DFT results

single Cr atom on freestanding 1H-phase NbS2 monolayer with two S vacancies on opposite faces at nearest sites, at the transition state for crossing the sheet; rev-vdW-DF2; deformation energy of the sheet 1.99 eV